Computed values

Formula, Symmetry, Case, Theory, Remark, Result
rhombohedral Mg₄Au₃Cu intermetallic, "R3̄m, #166", "(112̄0) surface, 11.4 Å thick film", DFT-HSE06, -, computed band gap 0.00 eV
cubic MgPtNiAl intermetallic, "F4̄3m, #216", -, DFT-PBEsol, -, density of states within about 0.2 eV of the Fermi level 0.485 states/eV per atom; mean Fermi velocity 6.609 10⁵ m/s
D019 WIr3, P63/mmc, "(10-10) surface, 4.8 Å film", DFT-PBEsol, doubtful, density of states within about 0.2 eV of the Fermi level 1.056 states/eV per atom
Bi2AsS2, C2/m, "(010) surface, 6.1 Å film", DFT-PBEsol, -, electron affinity 4.49 eV